orthorhombic HfSi2 (Cmcm), freestanding [100]-oriented nanowire, 1.3 nm in diameter,, 30 atoms per repeat, as Hf10Si20 / PBEsol on rescaled r2SCAN geometries (remark: not checked against measurements; partly reconstructed from the ideal cut) / energy ΔE above the bulk crystalline phase (T = 0 K) 0.597 eV per atom / excess energy normalized by the nominal surface area at 0 K 1.94 J m-2
tetragonal Pt2Si (I4/mmm), self-supporting film (orientation (112), thickness 1.43 nm), 7 atomic layers / r2SCAN (remark: not checked against measurements) / energy ΔE above the bulk crystalline phase (T = 0 K) 0.206 eV per atom / excess energy normalized by the nominal surface area at 0 K 1.52 J m-2
cubic OsSi (Pm-3m), freestanding [100]-oriented nanowire, 1.15 nm in diameter,, 24 atoms per repeat, as Os12Si12 / PBEsol on rescaled r2SCAN geometries (remark: not checked against measurements; run without spin, though it may be magnetic) / energy ΔE above the bulk crystalline phase (T = 0 K) 0.730 eV per atom / excess energy normalized by the nominal surface area at 0 K 2.65 J m-2
TaSi2 (P6222), free-standing 0.87 nm diameter [0001] nanowire, 27 atoms per repeat, as Ta9Si18 / PBEsol on rescaled r2SCAN geometries (remark: not checked against measurements; partly reconstructed from the ideal cut) / energy ΔE above the bulk crystalline phase (T = 0 K) 1.029 eV per atom / excess energy normalized by the nominal surface area at 0 K 2.50 J m-2
hexagonal WC (P-6m2), freestanding [10-10]-oriented nanowire, 1.49 nm in diameter,, 84 atoms per repeat, as W42C42 / RPBE on rescaled r2SCAN geometries (remark: not checked against measurements) / energy ΔE above the bulk crystalline phase (T = 0 K) 0.694 eV per atom / excess energy normalized by the nominal surface area at 0 K 3.90 J m-2
cubic TaN (Fm-3m), freestanding [100]-oriented nanowire, 0.61 nm in diameter,, 12 atoms per repeat, as Ta6N6 / r2SCAN (remark: not checked against measurements; partly reconstructed from the ideal cut) / energy ΔE above the bulk crystalline phase (T = 0 K) 0.666 eV per atom / excess energy normalized by the nominal surface area at 0 K 1.52 J m-2
Al3Hf (I4/mmm), free-standing 0.23 nm thick (112) film, D022 structure, 1 atomic layer / r2SCAN (remark: not checked against measurements; the relaxation wasn't fully converged; magnetic here, unlike the bulk, perhaps spuriously) / energy ΔE above the bulk crystalline phase (T = 0 K) 1.546 eV per atom / excess energy normalized by the nominal surface area at 0 K 1.71 J m-2
Ru2Si (Pnma), free-standing 0.87 nm diameter [100] nanowire, 24 atoms per repeat, as Ru16Si8 / r2SCAN (remark: not checked against measurements; partly reconstructed from the ideal cut) / energy ΔE above the bulk crystalline phase (T = 0 K) 0.978 eV per atom / excess energy normalized by the nominal surface area at 0 K 2.61 J m-2